DFT results

Within r²SCAN+rVV10, layered hexagonal phase of ZnO with a magnesium cation fraction of 50%, constrained to stay flat (ε_xx = ε_yy = -1% referred to the wurtzite phase's (0001) plane, one SQS realization, Zn24Mg24O48) (remark: not checked against measurements) is found to have a lattice constant a of 3.215 Å and a lattice constant c of 4.650 Å.
Within r²SCAN, rock salt-type ZnO:Na,Ga (25% Na, 25% Ga, relative to all cations) (no applied stress, one SQS realization with cell contents Zn24Na12Ga12O48) (remark: not checked against measurements) is found to have a lattice constant a of 4.306 Å.